{"compound": "gaseous ZrFCl3", "system": "name: trichlorofluorozirconium", "method": "ωB97X-D3(BJ)", "Zr-F distance [Å]": 1.880, "Zr-Cl distance (center to ligand) [Å]": 2.320, "Cl-Zr-Cl angle [degrees]": 110, "Cl-Zr-F angle [degrees]": 109}
{"compound": "gaseous ZrF4(PMe3)", "system": "name: tetrafluoro(trimethylphosphine)zirconium", "method": "ωB97X-D3(BJ)", "Zr-F distance (center to ligand) [Å]": 1.926, "Zr-P distance [Å]": 2.799, "smallest F-Zr-F angle [degrees]": 100, "largest F-Zr-F angle [degrees]": 117, "smallest F-Zr-P angle [degrees]": 79, "largest F-Zr-P angle [degrees]": 179}